transition-state theory on r²SCAN+rVV10 run on wz-CoO(0001) with 5.7 bridging OH nm⁻², as a model of the native oxide on cobalt, reaction C3H9OSi* + H2O → C3H10OSi + OH* at a full inhibitor layer of (dimethylamino)trimethylsilane (bound by SiMe3(NMe2) + H* → SiC3H9* + C2H7N; 2.8 per nm²), cell footprint 1.40 nm², gas pressure set to 10 Pa (remark: this method missed its lab check on layers' densities and losses; a higher saddle may lie on the way; the saddle may be that of another motion; the top comes before the co-reactant splits) finished: log10 of the reverse rate constant in s⁻¹ (250 °C) = 8.1, log10 of the reaction probability per collision (250 °C) = -6.9
transition-state theory on optB88-vdW//r²SCAN+rVV10 run on pristine cubic TaN(100), distorted, reaction MoCl5 → MoCl4* + Cl* at a full inhibitor layer of pyridine (bound by pyridine → C5H4N* + ½ H2; 5.2 per nm²), less one molecule per cell,, cell footprint 1.54 nm², gas pressure set to 10 Pa (remark: not checked against measurements; each molecule is taken to wait as the bound ion; from a constrained structure, not a true saddle; the ideal slab's distortion is peculiar to this cell; the top may be a constrained point on the way into the layer; with estimated vibrations) finished: log10 of the reverse rate constant in s⁻¹ (400 °C) = 10.8